Computed values

At the DFT-r2SCAN level, the recoil ejection of H from the surface of H-terminated Si0.5Ge0.5(100)-(2×1) (one H per dimer atom) after addition of 0.8 HF per nm² (primary knock-on atom H in the topmost position, 1 H–Ge bond to the slab, directed along the normal toward vacuum, 1.22 nm² cell, 0 K) (remark: Bader's method divides the host's own bonds unreliably) shows a mean Bader charge on the bonded Ge neighbors before the kick of 0.24 e.